Computed values

Ba<sub>2</sub>BiTaO<sub>6</sub> in C2/m, no. 12, Ni-on-Bi substitution (Ni<sub>Bi</sub>), 1 in 4 by GGA-PBEsol → energy of substitution 2.09 eV
ScSiSe<sub>3</sub>, Tl-on-Si substitution (Tl<sub>Si</sub>) in a sheet, 1 in 8 by SevenNet-l3i5+D3(BJ) (machine-learned potential) → energy of substitution 1.37 eV
ScCo<sub>4</sub>Al<sub>8</sub> in Immm, no. 71, Pb-on-Al substitution (Pb<sub>Al</sub>) (next to 5 Al, 4 Co and 1 Sc), 1 in 16 by r2SCAN+SOC (remark: doubtful: it includes the strain energy of another functional's geometry) → energy of substitution 2.03 eV
L12 VRh<sub>3</sub>, Sb-on-Rh substitution (Sb<sub>Rh</sub>), 1 in 24 by r2SCAN meta-GGA → energy of substitution 0.22 eV
galena (lead sulfide) in Fm-3m, no. 225, As-on-Pb substitution (As<sub>Pb</sub>), 1 in 16 by MACE-MPA-0 (machine-learned potential) → energy of substitution 1.34 eV
NpAl<sub>4</sub> in C2/c, no. 15, Ni-on-Al substitution (Ni<sub>Al</sub>) (12-fold site), 1 in 24 by GGA-PBEsol (remark: not the ground state) → energy of substitution 0.72 eV
Pb<sub>3</sub>Cd<sub>5</sub>S<sub>6</sub>Te<sub>2</sub> in Cm, no. 8, As-on-S substitution (As<sub>S</sub>) (site 2 of 6), 1 in 12 by rev-vdW-DF2 (remark: doubtful: it includes the strain energy of another functional's geometry) → energy of substitution 2.06 eV
WMoS<sub>2</sub>Se<sub>2</sub> in P-6m2, no. 187, vanadium-on-W substitution (next to 6 S), 1 in 6 by r2SCAN+rVV10 → energy of substitution -0.41 eV
Cd<sub>3</sub>HgSe<sub>4</sub> in Pmn2<sub>1</sub>, no. 31, Bi-on-Se substitution (Bi<sub>Se</sub>) (site 1 of 3), 1 in 16 by r2SCAN meta-GGA → energy of substitution 2.58 eV
Zr<sub>4</sub>RuN<sub>2</sub> in Cmcm, no. 63, S-on-N substitution (S<sub>N</sub>), 1 in 8 by PET-MAD-S 1.6 (machine-learned potential) → energy of substitution 0.96 eV
AgHS in C2/m, no. 12, Se-on-S substitution (Se<sub>S</sub>), 1 in 16 by HSE06 hybrid DFT (remark: doubtful: it includes the strain energy of another functional's geometry) → energy of substitution 0.18 eV
thortveitite-type scandium pyrogermanate, Sn-on-Sc substitution (Sn<sub>Sc</sub>), 1 in 6 by r2SCAN+rVV10 → energy of substitution 6.72 eV
PdAu<sub>9</sub>Ag<sub>2</sub> in P4/mmm, no. 123, Pt-on-Au substitution (Pt<sub>Au</sub>) (site 3 of 4), 1 in 36 by r2SCAN+SOC (remark: doubtful: it includes the strain energy of another functional's geometry) → energy of substitution 0.16 eV
CdHgSSe in Pm, no. 6, Bi-on-Cd substitution (Bi<sub>Cd</sub>) (site 1 of 2), 1 in 8 by DFT-LDA (remark: doubtful: it includes the strain energy of another functional's geometry) → energy of substitution 1.81 eV
Ba<sub>2</sub>Sr<sub>3</sub>Ga<sub>5</sub>Sn in P-6m2, no. 187, In-on-Sn substitution (In<sub>Sn</sub>), 1 in 4 by r2SCAN meta-GGA (remark: doubtful) → energy of substitution 1.02 eV
Ti5C4O in R-3m, N substituting for C (site 1 of 2), 1 in 16 by MACE-MPA-0 (machine-learned potential) → energy of substitution -1.80 eV
VIr<sub>3</sub> in Pm-3m, no. 221, Li-on-vanadium substitution (Li<sub>V</sub>), 1 in 8 by HSE06 hybrid DFT → energy of substitution 1.82 eV
TaW<sub>3</sub>Mo<sub>4</sub> in Pmmm, no. 47, Re-on-W substitution (Re<sub>W</sub>) (site 2 of 2), 1 in 12 by PET-OMAD-S (machine-learned potential) → energy of substitution 0.06 eV
V<sub>2</sub>TiMoS<sub>8</sub> in Pmm2, no. 25, Cd-on-vanadium substitution (Cd<sub>V</sub>) (site 2 of 2), 1 in 4 by r2SCAN+rVV10 → energy of substitution 5.06 eV
InAl5Sb6 in P3m1, Sn substituting for In, 1 in 4 by vdW-DF2 (remark: doubtful: it includes the strain energy of another functional's geometry) → energy of substitution 0.77 eV
V<sub>3</sub>Mn<sub>4</sub>Si in R-3m, no. 166, Pb-on-Si substitution (Pb<sub>Si</sub>), 1 in 4 by r2SCAN+rVV10 (remark: doubtful: it includes the strain energy of another functional's geometry) → energy of substitution 3.80 eV
Sn<sub>6</sub>Ge<sub>5</sub>Si<sub>5</sub> in P3m1, no. 156, Ga-on-Ge substitution (Ga<sub>Ge</sub>) (site 3 of 5), 1 in 15 by PET-OMAD-S+D3(BJ) (machine-learned potential) → energy of substitution 0.19 eV
tetragonal perovskite strontium hafnate, Mg-on-Sr substitution (Mg<sub>Sr</sub>), 1 in 6 by PET-OMat-S (machine-learned potential) (remark: doubtful: the cell's symmetry or starting geometry may have kept it from a lower structure) → energy of substitution 2.74 eV
CoSn2 in I4/mcm, Rh substituting for Co, 1 in 8 by DFT-LDA (remark: doubtful: it includes the strain energy of another functional's geometry) → energy of substitution -0.81 eV